r²SCAN predicts that an In atom (bonded to 6 O; 2.62 Å from the defect) at interstitial H (charge +1; as a hydroxyl; nearest metals In at 2.4 Å, In at 2.6 Å, Ga at 2.9 Å, In at 3.0 Å and Ga at 3.1 Å) in amorphous form of InGaZnO<sub>4</sub> (remark: not checked against measurements; a learned potential made the glass; without the cell's charged background, about 0.2 eV higher per unit of positive charge; with the core hole its sign may differ) has an In 1s binding energy shift without final-state effects, relative to the In average in the defect-free film of 0.08 eV and an initial-state ΔBE(In 1s) vs. the same atom without the defect of 0.11 eV.